DFT results

When a neutral indium vacancy defect (v_In) (site 1 of 3) in PdIn6 in P4/mmm, no. 123 (28 atoms/cell) is calculated with PBEsol, the DOS within ~0.4 eV of E_F is 0.458 states/eV per atom. We ran LDA on a tantalum-for-vanadium substitution (Ta_V) (site 1 of 2) in W2V2S7Se in P1, no. 1 (1 of 4 replaced) and found that its DOS within ~0.4 eV of E_F is 0.402 states/eV per atom, its near-E_F spin polarization is -6.17 %, its M_tot per cell is 1.978 μ_B and its maximum local spin moment is 0.526 μ_B. We ran r2SCAN+rVV10 on ZrMnPt2 in P4/mmm, no. 123 and found that its DOS within ~0.4 eV of E_F is 0.536 states/eV per atom, its near-E_F spin polarization is -70.34 % and its maximum local spin moment is 3.587 μ_B. We ran HSE06 on a neutral hafnium vacancy defect (v_Hf) (site 3 of 3) in Hf5TaRu6 in Immm, no. 71 (24-atom simulation cell, with respect to the elemental phases) (remark: doubtful: it includes the strain energy of another functional's geometry) and found that its defect formation enthalpy ΔH_f is 3.38 eV. We ran HISS on the Y3Pt2Ni (001) surface in P21/m, no. 11 (10.5 Å thick) and found that its work function Φ is 2.51 eV. We ran HSE06 on an antimony-for-silicon substitution (Sb_Si) in SiGe in P4122, no. 91 (1 of 32 replaced) (remark: doubtful) and found that its ΔE_sub is 0.97 eV. When a copper-for-zinc substitution (Cu_Zn) in Nb4ZnSnC2 in P-6m2, no. 187 (1 of 4 replaced) is calculated with PBEsol, the DOS within ~0.4 eV of E_F is 0.496 states/eV per atom. We ran HSE06 on La substituting for Sr (4-fold site) in Sr5Ge3 in I4/mcm (10% La) (remark: doubtful: the average over energy may be far from the value at the Fermi level itself, and can even change the other way) and found that its DOS within ~0.4 eV of E_F is 0.263 states/eV per atom. We ran PBEsol on the Fe2Pt3 (100) surface in Fdd2, no. 43 (6.9 Å thick) and found that its magnetization M is 1.44 μ_B/atom. When Cs2GeCl5I in I4mm, no. 107 is calculated with PBEsol, the direction-averaged hole mass m_h (harmonic mean) is 0.959 m₀, the VRH shear modulus G is 6.51 GPa, the Hill Young's modulus E_H is 16.50 GPa, the elastic modulus C11 is 22.59 GPa, the elastic modulus C12 is 6.52 GPa and the elastic modulus C13 is 8.77 GPa. When the (001) surface of In2VO5 in Cmcm (15.4 Å film) is calculated with MVS, the DOS within ~0.2 eV of E_F is 0.159 states/eV per atom, the near-E_F spin polarization is 100 % and the maximum local spin moment is 1.065 μ_B. When the Hf6CuZn5 (001) surface in Immm, no. 71 (20.7 Å thick) is calculated with HSE06 (remark: doubtful: it includes the strain energy of another functional's geometry), the surface energy γ is 1.90 J/m².